First-principles data

an In vacancy near the interface of pseudomorphic In0.5Ga0.5As on InP(001) (8.1 Å into the In0.5Ga0.5As from interface 1, at a site bonded to 4 As) was studied in r2SCAN meta-GGA (remark: one site in one model; one charge is only metastable; the defect moves or rebonds away from this site; not converged with the cell's size; the same calculation in HSE06 missed its lab check), where its +3/+1 trap level above the In$_{0.5}$Ga$_{0.5}$As valence band edge equals -0.19 eV, its +2/+1 trap level above the In$_{0.5}$Ga$_{0.5}$As valence band edge equals -0.39 eV, its +1/0 trap level above the In$_{0.5}$Ga$_{0.5}$As valence band edge equals 0.51 eV and its +1/-2 trap level above the In$_{0.5}$Ga$_{0.5}$As valence band edge equals 0.21 eV.
Within HSE06 hybrid DFT, the oxygen vacancy near the interface between Al$_{2}$O$_{3}$ and As-terminated In$_{0.5}$Ga$_{0.5}$As(001) (interface 1 (upper In$_{0.5}$Ga$_{0.5}$As(001), As-terminated, against Al$_{2}$O$_{3}$) + 5.2 Å into a-Al$_{2}$O$_{3}$) (remark: one site in one model; one charge is only metastable; the glass itself may hold the carrier; this method missed its lab check) is found to have a +1/0 trap level above the In$_{0.5}$Ga$_{0.5}$As valence band edge of 0.82 eV.
an As vacancy near the interface of pseudomorphic In$_{0.5}$Al$_{0.5}$As on In$_{0.5}$Ga$_{0.5}$As(001) (3.7 Å deep in In$_{0.5}$Ga$_{0.5}$As from interface 1, site coordinated by 2 Ga and 2 In) was studied in HISS (remark: one site in one model; one charge is only metastable; not converged with the cell's size; the same calculation in HSE06 missed its lab check), where its +1/-1 trap level above the In$_{0.5}$Ga$_{0.5}$As valence band edge equals 0.98 eV, its 0/-1 trap level above the In$_{0.5}$Ga$_{0.5}$As valence band edge equals 0.97 eV and its -1/-2 trap level above the In$_{0.5}$Ga$_{0.5}$As valence band edge equals 1.43 eV.